| formula | case | functional | remark | result |
|---|---|---|---|---|
| 2H-WSe₂ | titanium incorporated on the tungsten sublattice, 2H polytype, at the measured lattice, charge -2, atom: Se with 1 Ti at 2.52 Å and 2 W at 2.53 Å, 2.5 Å from the defect | DFT (r2SCAN) | - | ground-state q_Bader(Se) -0.66 e; Bader charge difference Δq of Se (defective minus pristine crystal) -0.12 e |
| α-cristobalite SiO₂(101) with 4.9 single Si-OH groups per nm² | reaction O-Hf(NEtMe)3* + tBuOH → O-Hf(NEtMe)2(OtBu)* + HNEtMe (co-reactant's ligand exchange; following O-H* + Hf(NEtMe)4 → O-Hf(NEtMe)3* + HNEtMe; the grafted Hf is bonded to one O and one OH of the surface), 1.63 nm² cell | rev-vdW-DF2//r2SCAN+rVV10 | not checked against measurements | E_ads before reaction (negative = bound) -0.89 eV; energy of reaction between isolated reactants and isolated products -0.58 eV; ΔE_rxn from the separated reactants to the separated products, at the most favourable site found -0.79 eV; reaction energy from separated reactants to adsorbed products, before desorption -1.28 eV; energy required to desorb the gaseous product 0.70 eV |
| aqueous cleavage of the Ga-N bond of [Ga(OH)3-NH2]⁻ (a cluster model of GaN in an alkali) by HF with H3O⁺ | 3 further explicit waters, etchant at 1 mol/L, its parts already together, a path on which the metal first binds the new group | ωB97M-V/SMD//B3LYP-D4 | this method missed its lab check; the change with temperature is unreliable; the metal has fewer neighbors than in many solids, so may react far more easily than its film; the metal may hold too few waters; ωB97M-V's barriers on metals are below measured ones | largest free energy barrier at 80 °C measured from the reactants or any preceding minimum 34.9 kJ/mol; log10 of the Eyring rate constant per bond (s⁻¹) at 80 °C and 1 M preassociated etchant 7.7 |
| antipolar o-Hf₀.₅Zr₀.₅O₂ (Pbca) with Ce substituted at 3.12% of the cation sites | stress-free, one quasi-random Zr16Hf15CeO64 cell | DFT (r2SCAN) | - | shortest lattice parameter of the pseudocubic cell 5.042 Å; intermediate edge length of the pseudocubic cell 5.094 Å; longest cell edge in the pseudocubic setting 5.259 Å |